HSE06-D3(BJ)//r2SCAN+rVV10 gives the reaction [C5H9O2]* + HfCl4 → Cl* + [C5H9O2]HfCl3* at a full inhibitor layer of pivalic acid (bound by tBuCOOH + OH* → C5H9O2* + H2O; 3.3 per nm²), less one molecule per cell, on amorphous HfO2 with 6.7 OH per nm² (1.19 nm² cell) (remark: not checked against measurements; in the adsorbed product the ligand only bridges to the surface; one patch of a glass that a learned potential made) a ΔEr for forming the adsorbed products from the non-interacting reactants of -2.56 eV.
rev-vdW-DF2//r2SCAN+rVV10 predicts that the reaction O-[C3H9Si]* + HfCl4 → O-HfCl3* + [C3H9Si]Cl at a full inhibitor layer of (dimethylamino)trimethylsilane (bound by SiMe3(NMe2) + H* → SiC3H9* + C2H7N; 2.3 per nm²) on rutile SnO₂(110) terminated by 4.7 terminal and 4.7 bridging OH groups per nm² (A = 1.29 nm² per cell) (remark: not checked against measurements; sensitive to the slab's thickness) has a ΔEr for forming the adsorbed products from the non-interacting reactants of 0.22 eV and an overall energy change of reaction from isolated reactants to isolated products of -0.05 eV.
optB88-vdW//r2SCAN+rVV10 gives the reaction InMe3 → InMe2* + Me* (InMe3 = trimethylindium) at a full inhibitor layer of aniline (bound by aniline → C6H6N* + ½ H2; 4.5 per nm²) on pristine (100) surface of TiN (A = 1.78 nm² per cell) (remark: not checked against measurements) a ΔEr for forming the adsorbed products from the non-interacting reactants of 1.80 eV.
r2SCAN+rVV10 gives the reaction MoO2Cl2 → MoO2Cl* + Cl* at a full inhibitor layer of butanethiol (bound by BuSH + OH* → C4H9S* + H2O; 5.8 per nm²) on hexagonal La₂O₃(0001) surface with a hydroxyl density of 10.0 OH/nm² (A = 1.20 nm² per cell) (remark: not checked against measurements; includes a rearrangement of the surface; other bonds change too; the slab has a lower form; the surface has many forms, and lower ones may exist) a ΔEr for forming the adsorbed products from the non-interacting reactants of 0.86 eV.
optB88-vdW//r2SCAN+rVV10 predicts that the reaction O-H* + Ru(EtCp)2 → O-Ru(EtCp)* + EtCpH (Ru(EtCp)2 = bis(ethylcyclopentadienyl)ruthenium) at a full inhibitor layer of butanethiol (bound by BuSH + OH* → C4H9S* + H2O; 3.8 per nm²), less one molecule per cell, on disordered RuO2 layer on Ru(0001), with 3.8 OH per nm² (a model of ruthenium's native oxide) (1.57 nm² cell) (remark: not checked against measurements; its electronic state is in doubt; one patch of a glass that a learned potential made; the reference layer relaxed to a lower form) has a ΔEr for forming the adsorbed products from the non-interacting reactants of 1.25 eV and an overall energy change of reaction from isolated reactants to isolated products of 1.42 eV.
HSE06-D3(BJ)//r2SCAN+rVV10 predicts that the reaction O-H* + HfCl4 → O-HfCl3* + HCl at a full inhibitor layer of butanethiol (bound by BuSH + OH* → C4H9S* + H2O; 5.5 per nm²), less one molecule per cell, on OH-terminated wurtzite ZnO(0001) with a bridging hydroxyl density of 5.6 nm⁻² (A = 1.44 nm² per cell) (remark: not checked against measurements; other bonds change too; the polar slab has an unscreened field) has an overall energy change of reaction from isolated reactants to isolated products of -0.23 eV.
r2SCAN+rVV10 gives the reaction MoO2Cl2 → MoO2Cl2* (between the inhibitors) at a full inhibitor layer of octylphosphonic acid (bound by OctPO3H2 → PC8H18O3* + ½ H2; 5.9 per nm²), less one molecule per cell, on bare Mo(110) (1.54 nm² cell) (remark: not checked against measurements; a product has no bond to the surface, and might desorb; other bonds change too; the reference layer relaxed to a lower form) a ΔEr for forming the adsorbed products from the non-interacting reactants of -2.97 eV.
HSE06-D3(BJ)//r2SCAN+rVV10 gives the reaction Hf(MeCp)2Me(OMe) → Hf(MeCp)2(OMe)* + Me* (Hf(MeCp)2Me(OMe) = methoxo(methyl)bis(methylcyclopentadienyl)hafnium) on amorphous Al2O3 with 7.2 F per nm² (2.22 nm² cell) (remark: not checked against measurements; a structure isn't fully relaxed; one patch of a glass that a learned potential made; the slab has a lower form) a ΔEr for forming the adsorbed products from the non-interacting reactants of -1.48 eV.